Calculated properties

bcc Fe (Im-3m); GGA-PBE; magnetic moment 2.2 μB/atom; vs observed: saturation moment per atom = 2.2 μB (bcc)
MnZnO2 (P1); rigid-ion Morse (force field) (remark: doubtful); mean atomic volume 13 A^3/atom
Mg10ZnPb (P-62m, #189); GGA-PBEsol; formation energy per atom 0.0 eV/atom
B2 titanium aluminide (Pm-3m, #221); DFT-LDA; mean atomic volume 15 A^3/atom
Zr2PtNi (Amm2, #38), +1.5% biaxial strain in the (001) plane; PET-OMAD-S (machine-learned potential); E_strain 4.214 meV atom⁻¹; mean in-plane stress σ∥ (positive = tensile) 2.433 GPa
chromium(II) bromide (P4_2/mnm, #136); r²SCAN (remark: doubtful: it includes the strain energy of another functional's geometry); formation energy per atom -1.1 eV/atom; vs observed: CrBr2 (monoclinic, C2/m): formation enthalpy = -302.1 kJ/mol (298 K)
W2Mo2SeS7 (Cm, #8); GGA-PBE; hole effective mass (harmonic mean over directions) 0.686 mₑ
SMoO6 (P2_1/m, #11); GGA-PBE (remark: doubtful: the gap is so narrow that the bands may be crossed or inverted); calculated band gap 0.0 eV